{"compound": "amorphous InGaZnO_x (In/Ga/Zn molar ratio 2/1/1)", "system": "Ga atom (bonded to 4 O; 3.42 Å from the defect) at an O vacancy (charge +2; the missing O was bonded to 2 Ga and 1 Zn; nearest metals Ga at 1.8 Å, Zn at 1.9 Å, Ga at 2.7 Å, Ga at 2.7 Å and Ga at 3.4 Å)", "method": "r2SCAN", "remark": "not checked against measurements; a learned potential made the glass; without the cell's charged background, about 0.2 eV higher per unit of positive charge; with the core hole its sign may differ", "initial-state Ga 1s core-level binding energy shift relative to the Ga average in the defect-free film [eV]": 0.30, "initial-state ΔBE(Ga 1s) vs. the same atom without the defect [eV]": 0.32}
{"compound": "amorphous Ga-Zn oxide (Ga:Zn = 5:1)", "system": "Ga atom (neighbours O at 1.87, 1.93, 1.98 and 2.10 Å; H at 1.54 Å; nearest metal Ga at 2.89 Å; 1.54 Å from the defect) at an O vacancy holding one H (charge -1; as H on metal; the missing O was bonded to 3 Ga; nearest metals Ga at 1.6 Å, Ga at 1.7 Å, Ga at 2.2 Å, Ga at 3.2 Å and Ga at 3.3 Å)", "method": "r2SCAN", "remark": "not checked against measurements; a learned potential made the glass; metals trap two of the electrons; without the cell's charged background, about 0.2 eV higher per unit of positive charge; with the core hole its sign may differ", "initial-state Ga 1s core-level binding energy shift relative to the Ga average in the defect-free film [eV]": 0.09, "initial-state ΔBE(Ga 1s) vs. the same atom without the defect [eV]": -0.30}
{"compound": "amorphous-phase Ga2O3", "system": "Ga atom (neighbours O at 1.90, 1.90, 1.93, 2.01 and 2.03 Å; nearest metal Ga at 2.86 Å; 3.57 Å from the defect) at an O vacancy (charge +2; the missing O was bonded to 3 Ga; nearest metals Ga at 1.4 Å, Ga at 2.0 Å, Ga at 2.3 Å, Ga at 2.7 Å and Ga at 3.3 Å)", "method": "r2SCAN", "remark": "not checked against measurements; a learned potential made the glass; without the cell's charged background, about 0.2 eV higher per unit of positive charge; with the core hole its sign may differ", "initial-state Ga 1s core-level binding energy shift relative to the Ga average in the defect-free film [eV]": 0.00, "initial-state ΔBE(Ga 1s) vs. the same atom without the defect [eV]": 0.34}
{"compound": "amorphous gallium zinc oxide with an atomic Ga:Zn ratio of 1:2", "system": "Ga atom (with a share of the trapped electrons; neighbours O at 1.93, 1.96 and 2.01 Å; nearest metal Zn at 2.57 Å; 1.7 Å from the defect) at an O vacancy holding one H (charge -1; as H on metal; the missing O was bonded to 1 Ga and 3 Zn; nearest metals Zn at 1.3 Å, Ga at 1.7 Å, Zn at 2.0 Å, Zn at 2.1 Å and Zn at 3.2 Å)", "method": "r2SCAN", "remark": "not checked against measurements; a learned potential made the glass; it may ionize in a larger cell; metals trap two of the electrons, and in HSE06 such forms are almost never as stable as charge +1; without the cell's charged background, about 0.2 eV higher per unit of positive charge; with the core hole its sign may differ", "initial-state Ga 1s core-level binding energy shift relative to the Ga average in the defect-free film [eV]": -0.18, "initial-state ΔBE(Ga 1s) vs. the same atom without the defect [eV]": -0.33}